First-principles data

At the DFT-r2SCAN level, Ra2MnCl6 [R-3] shows a mass per unit volume of 4.78 g cm⁻³, an E_hull (compound itself excluded from the hull) of 21 meV atom⁻¹ and a cohesive energy of 4.00 eV/atom.
At the DFT-r2SCAN level, Rb4Li2Pr4Bi5 [P-3m1] shows a mass per unit volume of 4.91 g cm⁻³, an E_hull (compound itself excluded from the hull) of 5 meV atom⁻¹ and a total DOS at the Fermi energy of 0.24 per eV per atom.
At the r²SCAN+D4 level, (S3F3)(AsF6) [Cm] shows a mass per unit volume of 2.69 g cm⁻³ and an E_hull (compound itself excluded from the hull) of 139 meV atom⁻¹.
According to DFT-r2SCAN, TiV2B2C [Cmmm] has a mass per unit volume of 5.38 g cm⁻³, an E_hull (compound itself excluded from the hull) of 29 meV atom⁻¹, a cohesive energy of 6.58 eV/atom and a total DOS at the Fermi energy of 0.40 per eV per atom.
According to DFT-r2SCAN, TiH (titanium monohydride) [Fm-3m] has a mass per unit volume of 4.07 g cm⁻³, a cohesive energy of 3.87 eV/atom and a total DOS at the Fermi energy of 0.78 per eV per atom.
In experiments on Al(OH)3 (P1), the density is 2.42 g/cm³ (nordstrandite). In experiments on Al(OH)3 (P21/c), the cohesive energy is 4.4381 eV per atom (enthalpy of atomisation at 298.15 K). According to r²SCAN+rVV10, Al(OH)3 (aluminum hydroxide) [P1] has a mass per unit volume of 2.60 g cm⁻³, an E_hull (compound itself excluded from the hull) of 24 meV atom⁻¹ and a cohesive energy of 4.66 eV/atom.
According to r²SCAN+U, LiMnNbO4 [Imma] has a mass per unit volume of 4.50 g cm⁻³.
According to r²SCAN+rVV10, KI3 (potassium triiodide) [Pnma] has a mass per unit volume of 4.29 g cm⁻³, an E_hull (compound itself excluded from the hull) of -14 meV atom⁻¹ and a cohesive energy of 2.19 eV/atom.
According to DFT-r2SCAN, Ra2PdTeO6 [Fm-3m] has a mass per unit volume of 8.77 g cm⁻³, an E_hull (compound itself excluded from the hull) of 57 meV atom⁻¹ and a cohesive energy of 4.46 eV/atom.
At the r²SCAN+rVV10 level, CaICl (calcium chloride iodide) [R-3m] shows a mass per unit volume of 3.45 g cm⁻³, an E_hull (compound itself excluded from the hull) of 24 meV atom⁻¹ and a cohesive energy of 3.96 eV/atom.
At the DFT-r2SCAN level, BaLaNiRuO6 [I-4] shows a mass per unit volume of 7.07 g cm⁻³ and a cohesive energy of 5.68 eV/atom.
At the r²SCAN+U level, Fe2CrO4 (chromium ferrite) [Imma] shows a mass per unit volume of 5.10 g cm⁻³ and an E_hull (compound itself excluded from the hull) of 12 meV atom⁻¹.
At the DFT-PBE level, LiBaP [P63/mmc] shows a mass per unit volume of 3.78 g cm⁻³ and a cohesive energy of 3.28 eV/atom.
According to DFT-r2SCAN, delafossite AgScO2 [R-3m] has a mass per unit volume of 5.57 g cm⁻³, an E_hull (compound itself excluded from the hull) of -32 meV atom⁻¹ and a cohesive energy of 5.64 eV/atom.
At the DFT-r2SCAN level, MnTcO4 [P21/c] shows a mass per unit volume of 5.94 g cm⁻³, an E_hull (compound itself excluded from the hull) of 5 meV atom⁻¹ and a cohesive energy of 5.31 eV/atom.
According to DFT-PBE, TaW [Pnma] has a mass per unit volume of 17.79 g cm⁻³, an E_hull (compound itself excluded from the hull) of -4 meV atom⁻¹, a cohesive energy of 8.33 eV/atom and a total DOS at the Fermi energy of 0.82 per eV per atom.
According to r²SCAN+U, MnFeOF3 [P-421m] has a mass per unit volume of 4.27 g cm⁻³.
Experiment gives SrB4O7 (orthorhombic, Pmn21) a density of 4.01 g/cm³ (single crystal). According to DFT-PBE, SrB4O7 [P1] has a mass per unit volume of 3.02 g cm⁻³ and a cohesive energy of 6.63 eV/atom.
At the r²SCAN+rVV10 level, NaNi2F8 [P-1] shows a mass per unit volume of 3.83 g cm⁻³, an E_hull (compound itself excluded from the hull) of 34 meV atom⁻¹ and a cohesive energy of 3.68 eV/atom.
At the r²SCAN+U level, NbVBr6 [R-3] shows a mass per unit volume of 4.69 g cm⁻³.
According to DFT-r2SCAN, Ag3VO4 (silver orthovanadate) [P-43n] has a mass per unit volume of 6.41 g cm⁻³, an E_hull (compound itself excluded from the hull) of 33 meV atom⁻¹ and a cohesive energy of 4.31 eV/atom.
At the r²SCAN+rVV10 level, (NH4)2V2HCl5 [Pm] shows a mass per unit volume of 2.26 g cm⁻³, an E_hull (compound itself excluded from the hull) of 30 meV atom⁻¹ and a cohesive energy of 3.52 eV/atom.
According to DFT-r2SCAN, Ba3Er4O9 [R32] has a mass per unit volume of 7.68 g cm⁻³ and an E_hull (compound itself excluded from the hull) of 11 meV atom⁻¹.
According to DFT-r2SCAN, BaCu2P2 [I4/mmm] has a mass per unit volume of 6.03 g cm⁻³, an E_hull (compound itself excluded from the hull) of 77 meV atom⁻¹, a cohesive energy of 3.90 eV/atom and a total DOS at the Fermi energy of 0.13 per eV per atom.